According to r²SCAN+rVV10 on rev-vdW-DF2 geometries, an ordered monolayer of the carboxylic acid C12H24O2 (R-COOH → RCOO* + ½ H2, R = undecyl) on clean ruthenium (0001) surface (surface density 3.97 molecules per nm², 1 in each cell) (remark: not checked against measurements) has a grafting energy per molecule from the vapour onto the ungrafted surface (favourable when negative) of -2.30 eV and a surface work function prior to functionalisation of 5.17 eV.

At the rev-vdW-DF2 level, an ordered monolayer of the thiol C11H24S (R-SH → RS* + H*, R = undecyl, H* on a surface anion) on pristine (001) facet of monoclinic-phase HfO2 (surface density 3.79 molecules per nm², 1 in each cell) (remark: not checked against measurements) shows a grafting energy per molecule from the vapour onto the ungrafted surface (favourable when negative) of -2.38 eV and an area-normalized reaction energy with respect to the uncoated substrate and the vapor (negative values favorable) of -9.0 eV/nm².